Formula & System & Functional & Remark & Result \\
\hline
aqueous-phase acidic hydrolysis of the silicon–nitrogen bond by H$_{3}$O⁺ in silicon nitride modeled as the Si(OH)$_{3}$-NHSiH$_{3}$ cluster & 3 extra explicit H2O, [etchant] = 1 M, associative pathway & ωB97M-V/C-PCM//B3LYP-D4 & this method missed its lab check; in ωB97M-V/SMD it lies below a neighboring minimum, so is no barrier from that side & Gibbs energy of the second transition state relative to the separated reactants (H transfer, 25 °C) 28.4 kJ/mol \\
the aqueous cleavage of the In-O bond of In(OH)2(H2O)-OIn(OH)2(H2O) (a cluster model of In2O3) by H3PO4 & 3 further explicit waters, etchant at 1 mol/L, a path on which the metal first binds the new group & r²SCAN-D4/SMD//B3LYP-D4 & this method missed its lab check; in ωB97M-V/SMD it lies below a neighboring minimum, so is no barrier from that side; includes the metal's uptake of water; the metal may hold too few waters; forms with a further bridge, which can be much lower, were left out & Gibbs energy of the second transition state relative to the separated reactants (H transfer, 25 °C) -99.9 kJ/mol \\
the aqueous cleavage of the Ge-O bond of GeH2(SiH3)-OH (a cluster model of SiGe) by acid hydrolysis with H3O⁺ & 3 further explicit waters, etchant at 1 mol/L, associative path & r²SCAN-D4/SMD//B3LYP-D4 & this method missed its lab check; no saddle was found, so a constrained structure stands in for it & Gibbs energy of the second transition state relative to the separated reactants (Ge-O breaks, 25 °C) 31.7 kJ/mol \\
oxidation of the Ge–H bond in the germanium cluster model GeH(GeH$_{3}$)F-H by HO$_{2}$⁻ in water & with 3 extra water molecules treated explicitly, 1 mol L⁻¹ etchant, oxidation via a multistep mechanism & ωB97M-V/SMD//B3LYP-D4 & this method missed its lab check; probably too high, as this functional overestimates saddles with a long O-O bond & Gibbs energy of the second transition state relative to the separated reactants (H-O forms, Ge-H breaks and O-O breaks, 25 °C) 108.3 kJ/mol \\